Compound  Space group  Method  Bulk modulus B [GPa]
CaPb2Te3  Immm, orthorhombic  GGA-PBEsol  43
YSc5Ga2O2  Amm2, orthorhombic  MACE-MPA-0 (machine-learned potential)  92
ZrTiTaGe2  Cmmm, orthorhombic  HSE06 hybrid DFT  164
VPd6Cu5  Cmmm, orthorhombic  PET-OMat-S (machine-learned potential)  157